DFT results

W$_{2}$N$_{3}$Cl$_{3}$ (Pm, No. 6) was studied in r2SCAN+rVV10 (remark: doubtful), where its electron effective mass m* equals 1.47 m_e. Within WC, ordered Mg$_{0.2}$Hg$_{0.2}$Zn$_{0.6}$Se (Imm2, No. 44) is found to have an electron effective mass m* of 0.09 m_e.